Calculations on AgCl8CsSb2 (space group P-1, #2) with r2SCAN+rVV10 yield a formation energy of -1.2 eV atom⁻¹.

With r2SCAN+rVV10, we obtain for FeKSe3Zr (space group P21/m, #11) a formation energy of -1.3 eV atom⁻¹.

Calculations on Bi3Ga2In4 (space group P-1, #2) with r2SCAN+rVV10 yield a formation energy of 0.1 eV atom⁻¹.

Calculations on C6H12N2O8 (space group P21/c, #14) with r2SCAN+rVV10 yield a formation energy of -0.8 eV atom⁻¹.

With r2SCAN, we obtain for AuLa4Sn8 (space group Pmm2, #25) a formation energy of -0.7 eV atom⁻¹.

Calculations on Hf2IrTc (space group Fm-3m, #225) with r2SCAN yield a formation energy of -0.9 eV atom⁻¹.

With r2SCAN+rVV10, we obtain for Cs4OIBr (space group P21/m) a formation energy of -1.6 eV atom⁻¹.

With r2SCAN+rVV10, we obtain for Ag2NpSc2Se6 (space group C2/m, #12) a formation energy of -1.3 eV atom⁻¹.